Simulation summary

α-cristobalite SiO₂(101) slab bearing 4.9 single silanols (≡Si-OH) per square nanometer of surface, band of the O-H stretch of weakly hydrogen-bonded OH bonded to Si (the lower in wavenumber of 2 such; one mode per cell) at the reacting site before the step O-SiMe3* + SiCl4 → O-SiCl3* + SiMe3Cl (earlier: SiMe3(NMe2) binds at O-H and loses NMe2 as HNMe2), cell area 1.6 nm² by DFT-PBEsol (remark: not checked against measurements) => infrared intensity (per cell, field normal to the surface) 11 km/mol
dimerized Si(100) slab (2×1 reconstruction, one terminal H per dimer atom), band of the bend of SiH bonded to three Si (8 modes per cell) at the reacting site after the step Si-H* + Hf(MeCp)2Me(OMe) → Si-Hf(MeCp)2(OMe)* + CH4, cell area 1.2 nm² by rev-vdW-DF2 (remark: not checked against measurements; the product may have lower forms) => infrared intensity (per cell, field normal to the surface) 1.3 km/mol